Crystal	Symmetry	Case	Method	Remark	Result
Mo7Ag	C2/m	Zn substitutional on Ag, 1 in 4	r2SCAN+SOC	-	density of states within about 0.4 eV of the Fermi level 0.654 states/eV per atom
CaPS3	R-3	-	rVV10	without LO-TO splitting	top optical phonon 534 cm-1
BaPd2Sn2	P4/nmm	(100) surface, 4.7 Å film	PET-MAD-S 1.6 (machine-learned potential)	-	surface energy 0.7 J/m2
MgC2	P42/mnm	Br substitutional on Mg, 1 in 16	WC	-	net spin moment of the cell 1 μB; largest spin moment on one atom 0.387 μB
RuAgCu2 (11-20) surface	P3m1	5.3 Å film	PET-OMat-S (machine-learned potential)	-	surface energy 1.4 J/m2
KMnF4 (0 1 0) surface	P21/c	3.8 Å film	DFT-r2SCAN	-	largest spin moment on one atom 3.346 μB
Ba2MgAl2As4	C2/m	-	MACE-MPA-0 (machine-learned potential)	-	volume 26 Å³/atom
fluorite-type PtIn2 (3 1 1) surface	-	9.6 Å film	DFT-PBEsol	-	surface energy 1.2 J/m2
InGaSTe	P-6m2	Sb substitutional on Te, 1 in 8	r2SCAN+rVV10	doubtful: the moment doesn't fit the electron count, so bands are partly filled on this k-mesh	net spin moment of the cell 0.639 μB; largest spin moment on one atom 0.200 μB
Y4Bi2AsTe	P2/m	-	DFT-HSE06	-	volume 29 Å³/atom
Bi4SnSiO10	Cm	-	MACE-MPA-0 (machine-learned potential)	-	elastic Debye temperature 286.5 K
NaTlO2	P63/mmc	Hg substitutional on Na, 1 in 8	SevenNet-0 (machine-learned potential)	-	substitution energy 2.7 eV
ScGeO (1 0 0) surface	P4/nmm	7.4 Å film	vdW-DF-C09	doubtful: it includes the strain energy of another functional's geometry	surface energy 1.4 J/m2
Cu6InGa	P-6m2	-	DFT-PBEsol	-	density of states within about 0.4 eV of the Fermi level 0.312 states/eV per atom
Ir3Co (1 0 0) surface	I4/mmm	7.5 Å film	DFT (LDA)	-	density of states within about 0.2 eV of the Fermi level 1.572 states/eV per atom; spin polarisation near the Fermi level -17.79 %; largest spin moment on one atom 1.642 μB
Na2PSe3	Cmce	-	SevenNet-0 (machine-learned potential)	-	energy of formation -0.7 eV/atom
NbWMo3 (1 0 0) surface	I4mm	9.5 Å film	DFT-r2SCAN	-	mean distance to the nearest neighbour 2.603 Å; distance between the film's outermost nuclei 8.042 Å; shortest distance between two atoms 2.487 Å
In2Ga4PAs5	Cm	Sn substitutional on In (next to 2 As and 2 P), 1 in 6	DFT-PBEsol	doubtful	substitution energy 0.9 eV
Pt3PdTe8	C2/m	-	rev-vdW-DF2	-	density of states within about 0.4 eV of the Fermi level 0.401 states/eV per atom
CsNaPH	P3m1	Mg substitutional on Na, 1 in 9	PET-OMat-S (machine-learned potential)	-	substitution energy 0.2 eV
Y3As2Bi (10-10) surface	P-3m1	7.2 Å film	DFT-HSE06	-	calculated smallest direct gap 0.613 eV
Pt16BiSb	C2/m	-	DFT-PBEsol	-	density of states within about 0.4 eV of the Fermi level 1.002 states/eV per atom; shear modulus (Hill average) 49.82 GPa; Young's modulus (Hill average) 140.0 GPa; highest zone-centre vibration of the computed cell 184.9 cm⁻¹; energy of mixing from Pt8Sb and Pt8Bi in the I4/mmm structure 0.868 meV/atom; Poisson's ratio (Hill average) 0.405
IrRh4Cu2	Imm2	-	PET-OMAD-S (machine-learned potential)	-	volume 13 Å³/atom
Ti3FeAl3Si2	P31m	neutral Fe-on-Ti antisite, 27-atom cell	AM05	-	density of states within about 0.4 eV of the Fermi level 0.695 states/eV per atom; spin polarisation near the Fermi level -12.91 %; largest spin moment on one atom 2.033 μB
MgCd4Hg3S8	P3m1	neutral vacancy on the Cd sublattice (site 4 of 4), 48-atom cell	DFT-r2SCAN	-	mean outward shift of the defect site's first shell of neighbours -0.067 Å; largest shift of a host atom 0.169 Å
Sc3InAl2N6	P2/m	neutral vacancy on the Al sublattice, 24-atom cell	TASK	doubtful: the cell, or its vacuum, may be too small for this result	net spin moment of the cell 1 μB; largest spin moment on one atom 0.276 μB
SnSi4C3Ge2	Imm2	sheet, 2 layers	r2SCAN+rVV10	doubtful	work function 5.1 eV
Rb2NiCl5 (1 0 0) surface	I4mm	10.5 Å film	HISS	-	calculated band gap 2.0 eV
CdBr2	-	Tl substituting for Cd in a sheet, 1 in 12	HSE12s	-	electron affinity 5.9 eV
TaCuZn2	P4mm	-	HISS+SOC	-	density of states within about 0.2 eV of the Fermi level 0.306 states/eV per atom; mean Fermi velocity 8.307 10⁵ m/s
NbMo3S4Se4	P-6m2	-	r2SCAN+D3(BJ)	-	density of states within about 0.4 eV of the Fermi level 0.209 states/eV per atom
NbCr2Se6	C2/m	-	rev-vdW-DF2	-	energy of formation -0.6 eV/atom